Computed values

Compound	Symmetry	Theory	Remark	Result
Ta15Se28	P321	r²SCAN+rVV10	the magnetic order is undecided	maximum on-site magnetic moment 0.45 μB; μ_0M_s 0.00 T; Fermi-level spin polarization magnitude 0.00 %
Mn₄Ir₅Pd₃	P4mm	r2SCAN	-	maximum on-site magnetic moment 3.87 μB; μ_0M_s 0.00 T; Fermi-level spin polarization magnitude 0.00 %; ferromagnetic stabilization energy relative to the lowest competing magnetic order -262 meV per magnetic atom
MnIr₂Pd	P4/nmm	r2SCAN	-	maximum on-site magnetic moment 3.86 μB; μ_0M_s 0.00 T; Fermi-level spin polarization magnitude 0.00 %; ferromagnetic stabilization energy relative to the lowest competing magnetic order -181 meV per magnetic atom
Bi23MoAs8Te24	Cm	r²SCAN+rVV10	-	maximum on-site magnetic moment 2.11 μB; μ_0M_s 0.02 T; ferromagnetic stabilization energy relative to the lowest competing magnetic order 1 meV per magnetic atom